Calculated properties

C15 HfCo2 | vdW-DF-cx | Hf spin moment 0.05 Bohr magnetons | Co spin moment 0.34 Bohr magnetons
B2 HfCo (Pm-3m) | r²SCAN+D3 | Hf spin moment 0.17 Bohr magnetons | Co spin moment 1.42 Bohr magnetons